First-principles data

compound, space group, system, method, remark, result
MoP, "P6̄m2, hexagonal", Na hopping between interstitial positions, RPBE on r2SCAN geometries, not checked against measurements, migration barrier (in all three dimensions) 0.72 eV; solution energy at the highest saddle (against bulk Na) 8.35 eV
diffusion of the pair of substitutional Ni and a vacancy on Si sites along the (131) twin boundary in C54 TiSi2, -, a < b < c, PBEsol, not checked against measurements, "migration barrier (along [10-1]) 1.69 eV; migration barrier (in the plane, perpendicular to [10-1]) 1.78 eV; migration barrier in the easiest direction minus the bulk's 0.89 eV; migration barrier in the easiest direction minus the bulk's, plus the segregation energy -1.13 eV"
V2AlC, P63/mmc, Sn migration by the interstitial mechanism, optB86b-vdW on r2SCAN geometries, not checked against measurements, migration barrier (within the (001) plane) 1.33 eV; upper bound on the migration barrier (in all three dimensions) 7.80 eV; solution energy at the highest saddle (against bulk Sn) 5.29 eV
Mo₂N, "I4₁/amd, tetragonal", Sb hopping between interstitial positions, RPBE on r2SCAN geometries, "not checked against measurements; the host's order may not be its lowest; the perfect host can distort, which makes this less sure", migration barrier (in all three dimensions) 1.57 eV; solution energy at the highest saddle (against bulk Sb) 8.43 eV
Al, "Fm3̄m, cubic", "Y diffusing by the vacancy mechanism, substituting for Al, as a complex with a vacant Al site", PBEsol on r2SCAN geometries, not checked against measurements, migration barrier (in all three dimensions) 0.48 eV; top of the highest hop in which the guest moves (above the lowest guest-vacancy pair) 0.39 eV; solute-vacancy binding energy (positive if they attract) 0.12 eV
wurtzite BeO, -, "Hf hopping between interstitial positions, path: the lowest for long-range travel within one plane, charge +4", r2SCAN, not checked against measurements, migration barrier 2.13 eV
diffusion of the interstitial N in bulk IrAl, -, -, RPBE, the same calculation in r2SCAN missed its lab check, migration barrier 0.44 eV
WN, "Pm3̄m, cubic", Bi hopping between interstitial positions, r2SCAN, not checked against measurements; a lower path may be missing, "migration barrier (in all three dimensions) 4.21 eV; solution energy at the highest saddle (against bulk Bi) 11.55 eV; migration barrier as a true interstitial, never resting on a host atom's site 4.19 eV"
Ta, Im-3m, "Ge migration by the vacancy mechanism, path: the lowest for long-range travel, on Ta's site, paired with a vacancy of Ta", PBEsol, -, migration barrier 0.82 eV
NiSi₂, "Fm3̄m, cubic", "Si vacancy (V_Si) diffusion, diffusion of the material's own atoms", optB86b-vdW on r2SCAN geometries, not checked against measurements; an upper bound; activation energies built on it missed their lab check, migration barrier (in all three dimensions) 1.17 eV
Ni₂Al₃, "P3̄m1, trigonal", "Ni vacancy (V_Ni) diffusion, diffusion of the material's own atoms", optB86b-vdW on r2SCAN geometries, "not checked against measurements; the whole cell distorts, so it may depend on the cell's size; activation energies built on it missed their lab check", migration barrier (within the (001) plane) 2.36 eV; upper bound on the migration barrier (in all three dimensions) 2.56 eV
ZrB₂, "P6/mmm, hexagonal", "La diffusing by the vacancy mechanism, substituting for Zr, as a complex with a vacant Zr site", PBEsol on r2SCAN geometries, not checked against measurements; activation energies built on it missed their lab check, migration barrier (within the (001) plane) 5.96 eV; upper bound on the migration barrier (in all three dimensions) 9.12 eV; top of the highest hop in which the guest moves (above the lowest guest-vacancy pair) 3.24 eV
Ti2AlC, P63/mmc, "Be migration by the vacancy mechanism, on Al's site, paired with a vacancy of Al", optB86b-vdW on r2SCAN geometries, not checked against measurements; activation energies built on it missed their lab check, migration barrier (within the (001) plane) 0.82 eV; top of the highest hop in which the guest moves (above the lowest guest-vacancy pair) 0.55 eV
Ta₂N, "P3̄1m, trigonal", "Cr diffusing by the vacancy mechanism, substituting for Ta, as a complex with a vacant Ta site", r2SCAN, not checked against measurements; activation energies built on it missed their lab check, migration barrier (within the (001) plane) 3.24 eV; upper bound on the migration barrier (in all three dimensions) 3.88 eV; top of the highest hop in which the guest moves (above the lowest guest-vacancy pair) 2.63 eV
Mo, "Im3̄m, cubic", "Sc diffusing by the vacancy mechanism, substituting for Mo, as a complex with a vacant Mo site", RPBE on r2SCAN geometries, not checked against measurements, migration barrier (in all three dimensions) 1.26 eV; top of the highest hop in which the guest moves (above the lowest guest-vacancy pair) 0.65 eV; solute-vacancy binding energy (positive if they attract) 0.11 eV
RhAl, "Pm3̄m, cubic", "Y diffusing by the vacancy mechanism, substituting for Rh, as a complex with a vacant Rh site", PBEsol on r2SCAN geometries, not checked against measurements; an upper bound; activation energies built on it missed their lab check, migration barrier (in all three dimensions) 3.70 eV; top of the highest hop in which the guest moves (above the lowest guest-vacancy pair) 1.82 eV